cubic BAs in F-43m, defect pair of Si at the B position and the H interstitial, charge 0, C3v symmetry, local vibrational mode: the 3rd highest of 4, mostly of atoms other than the defect's H, 2-fold degenerate, in a phonon gap
functional: PBEsol at r2SCAN's lattice
remark: its lab check passed, but had no case like this
ω_harm (64-site cell, 1 k-point): 500 cm^-1

α-cristobalite SiO2(101) with 4.9 single silanols per nm², band of the bend of OH bonded to Hf and Si (one mode per cell) at the reacting site after the step Hf-O-H* + ZnEt2 → Hf-O-ZnEt* + C2H6 (earlier: HfCl4 binds at O-H and loses Cl as HCl, then H2O replaces the grafted group's Cl with OH, releasing HCl (three times)), 1.6 nm² cell
functional: rev-vdW-DF2
remark: such values missed their lab check in r2SCAN+rVV10; the product may have lower forms
harmonic vibrational frequency: 975 cm^-1

hafnon (HfSiO4), defect pair of B at the Si position and Si on the Hf site, charge -2, Cs symmetry, local vibrational mode: the 2nd highest of 3, mostly of atoms other than the defect's B, in a phonon gap
functional: PBEsol at r2SCAN's lattice
remark: its lab check passed, but had no case like this
harmonic frequency: 775 cm^-1

β-Si3N4(0001) (NH2: 6.0 nm⁻², NH: 6.0 nm⁻²), band of the rock of CH3 bonded to C (mixed with the C-C stretch of CH3 bonded to C; the 3rd highest in wavenumber of 4 such; 4 modes per cell) at the reacting site after the step N-H* + Mo(NtBu)2(NMe2)2 → N-Mo(NtBu)2(NMe2)* + HNMe2, slab model with a cell area of 1.5 nm²
functional: r2SCAN+rVV10
remark: such values missed their lab check in r2SCAN+rVV10; the product may have lower forms
harmonic freq. (intensity-weighted avg.): 923 cm^-1
harmonic wavenumber after deuteration (H → D): 740 cm^-1

bare β-Ga2O3(010), band of the Hf-O stretch of O bonded to Ga and Hf (mixed with the Ga-O stretch of O bonded to Ga and Hf; one mode per cell) at the reacting site after the step HfCl4 → HfCl3* + Cl*, 1.4 nm² cell
functional: DFT-PBEsol
remark: such values missed their lab check in r2SCAN+rVV10; other bonds also changed, which the equation doesn't show; the product may have lower forms
harmonic vibrational frequency: 894 cm^-1

bare Ru(0001) surface, band of the Ru-C stretch of CH bonded to two C and Ru (mixed with the skeletal bend at CH bonded to two C and Ru; one mode per cell) at the reacting site before the step C5H5* + H* → CpH (earlier: CpH dissociates at a bond to H), slab model with a cell area of 1.0 nm²
functional: r2SCAN+rVV10
remark: such values missed their lab check in r2SCAN+rVV10
harmonic vibrational frequency: 389 cm^-1
harmonic wavenumber after deuteration (H → D): 377 cm^-1

bare Ir(111) surface, band of the antisymmetric Ru-C stretch of CH bonded to two C and Ru (mixed with the skeletal bend at CH bonded to two C and Ru; the higher in wavenumber of 2 such; 3 modes per cell) at the reacting site after the step Ru(EtCp)2 → C14H17Ru* + H* (Ru(EtCp)2 dissociates at a C-H bond of an ethyl's CH3), slab model with a cell area of 1.0 nm²
functional: rev-vdW-DF2
remark: such values missed their lab check in r2SCAN+rVV10; the product may have lower forms
harmonic freq. (intensity-weighted avg.): 439 cm^-1

wurtzite AlN in P63mc, B on Al's site next to Y on Al's site, charge -1, Cs symmetry, local vibrational mode: the 3rd highest of 3, mostly of atoms other than the defect's B, in a phonon gap
functional: DFT-r2SCAN
remark: its lab check passed, but had no case like this
harmonic frequency: 604 cm^-1
mode wavenumber in the harmonic approximation (defect B as B-10 rather than B-11): 605 cm^-1

rhombohedral LaAlO3 in R-3c, defect pair of the H interstitial and the H interstitial, charge +2, Ci symmetry, local vibrational mode: the 3rd highest of 5, shared by the defect's H and H
functional: HSE06 at r2SCAN's lattice
harmonic frequency: 1160 cm^-1

amorphous InGaZnO4 surface with 6.9 OH groups per nm², band of the Al-O stretch of OH bonded to Al, Ga and In (mixed with the Ga-O stretch of O bonded to Al, Ga and In; 2 modes per cell) at the reacting site after the step O-H* + O-AlMe2* → (O)2AlMe* + CH4 (earlier: AlMe3 monomer binds at O-H and loses Me as CH4), slab model with a cell area of 1.2 nm²
functional: r2SCAN+rVV10
remark: such values missed their lab check in r2SCAN+rVV10; one small patch, and a learned potential made the glass; noisy force constants; the product may have lower forms
harmonic freq. (intensity-weighted avg.): 598 cm^-1

alpha-quartz GeO2 in P3_121, defect pair of Hf at the Ge position and Si at the Ge position, charge 0, C1 symmetry, local vibrational mode: the 3rd highest of 9, mainly a stretch of O-Si
functional: PBEsol at r2SCAN's lattice
remark: its lab check passed, but had no case like this; may lie within the host's longitudinal optical band
harmonic frequency: 983 cm^-1

(NH2 + H)/GaN(10-10) at full coverage (one NH2 atop each surface Ga, one H atop each surface N), band of the antisymmetric Ga-N stretch of NH bonded to three Ga (mixed with the Ga-N stretch of NH2 bonded to Ga; 11 modes per cell), slab model with a cell area of 1.0 nm²
functional: rev-vdW-DF2
remark: less sure, as it couples to atoms that were held
harmonic freq. (intensity-weighted avg.): 567 cm^-1

bare Rh(111) surface, band of the C-H stretch of CH3 bonded to N (the higher in wavenumber of 2 such; 2 modes per cell) at the reacting site before the step NMe2* + H* → HNMe2 (earlier: HNMe2 dissociates at a bond to H), slab model with a cell area of 1.0 nm²
functional: rev-vdW-DF2
remark: such values missed their lab check in r2SCAN+rVV10
harmonic freq. (intensity-weighted avg.): 2913 cm^-1

4H-SiC in P63mc, C on Si's site next to S on C's site, 4H polytype, charge +1, Cs symmetry, local vibrational mode: the only one, mostly of atoms other than the defect's C, in a phonon gap
functional: HSE06 at r2SCAN's lattice
remark: its lab check passed, but had no case like this
harmonic frequency: 702 cm^-1

bare Cu(111) surface, band of the bend of CH bonded to two C and Ru (mixed with the skeletal bend at CH bonded to two C and Cu; bend of CH bonded to two C and Cu; the 6th highest in wavenumber of 6 such; 6 modes per cell) at the reacting site after the step RuCp2 → Ru(C5H5)* + C5H5*, slab model with a cell area of 0.9 nm²
functional: DFT-PBEsol
remark: such values missed their lab check in r2SCAN+rVV10; the product may have lower forms
harmonic freq. (intensity-weighted avg.): 773 cm^-1

hydroxylated bixbyite Y2O3(111) surface with 3.1 bridging OH/nm², band of the symmetric Mo-O stretch of O bonded to Mo and Y (one mode per cell) at the reacting site after the step O-H* + MoO2Cl2 → O-MoO2Cl* + HCl, slab model with a cell area of 1.9 nm²
functional: DFT-PBEsol
remark: such values missed their lab check in r2SCAN+rVV10; the product may have lower forms
harmonic vibrational frequency: 954 cm^-1